r²SCAN run on Mo at the fcc Ir Σ9 (221)[11̄0] symmetric tilt GB, substituting on the most open Ir site, one solute atom per 0.89 nm² (remark: this method missed its lab check) finished: impurity segregation energy with respect to the substitutional position in bulk Ir (negative = attractive) = 0.09 eV